defect chalcopyrite zinc gallium telluride
functional: PET-MAD-S 1.6 (machine-learned potential)
volume: 30.7 Å³/atom

As4I4P2Pb3 (P3m1)
functional: PET-OMAD-S (machine-learned potential)
volume: 33.9 Å³/atom